Calculated properties

DFT (LDA) gives a theta-Al2Cu(101) slab (11.3 Å film) (remark: doubtful: it includes the strain energy of another functional's geometry) a surface energy σ of 1.39 J/m^2.